Simulation summary

Task: estimate the r2SCAN meta-GGA result for C at an interstitial site in monoclinic hafnium dioxide (total spin moment of 1 μB in the -1 charge state and 0 μB in the -2 charge state, with a metastable structure in the -1 charge state) (remark: one charge is never the lowest (negative U); such barriers missed their lab check, and real ones can be far lower).
Answer: classical activation energy for electron capture at charge -1, from the CC diagram 0.18 eV and non-radiative electron-capture barrier by Marcus theory, starting from charge state -1 0.17 eV